Computed values

Task: estimate the LDA result for a sheet of monoclinic PbGeI₄ (space group C2/m, #12) (4 layers thick).
Answer: conduction band minimum below the vacuum level 4.29 eV

Task: estimate the HSE06 result for the (100) facet of tetragonal Na₂CdSnS₄ (space group I-4, #82) (film 16.1 angstroms in thickness).
Answer: conduction band minimum below the vacuum level 3.74 eV

Task: estimate the N12-SX result for a (10-10) film of MgCd2S3 (about 10 Å thick ({211} on the underlying cubic axes)).
Answer: conduction band minimum below the vacuum level 4.04 eV

Task: estimate the HSE06 result for the (001) facet of orthorhombic Ni₄ZnO₅ (space group Immm, #71) (film 14.6 angstroms in thickness) (remark: not the ground state).
Answer: conduction band minimum below the vacuum level 3.26 eV

Task: estimate the r²SCAN+D3(BJ) result for the (001) facet of tetragonal ordered Sr₀.₈Ca₀.₂O (space group I4/m, #87) (film 10.1 angstroms in thickness).
Answer: conduction band minimum below the vacuum level 0.79 eV

Q: What does TM give for the (110) facet of cubic Rb₂LiAlH₆ (space group Fm-3m, #225) (film 8.4 angstroms in thickness)?
A: The conduction band minimum below the vacuum level is 2.22 eV.

Q: What does r2SCAN give for the (001) surface of Ba3Si2As4 (space group C2/c) (9.7 Å film)?
A: The conduction band minimum below the vacuum level is 2.78 eV.

Task: estimate the sX-LDA result for a neutral P-on-As antisite in a sheet of AsP₅ (30-atom supercell) (remark: doubtful).
Answer: conduction band minimum below the vacuum level 4.18 eV